formula  space group  case  functional  theoretical band gap [eV]
Au2Ag3Zn6  C2/m  (100) surface, 18.7 Å film  GAM  0.0
tetragonal ordered Ba0.5Sr0.25Ca0.25(110) surface  No. 99  film thickness 16.9 Å  HISS+SOC  0.0
monoclinic Cd3SeTe2(010) surface  No. 9  film thickness 13.5 Å  HSE  1.9
orthorhombic VPd11(010) surface  No. 65  film thickness 5.8 Å  HSEsol  0.0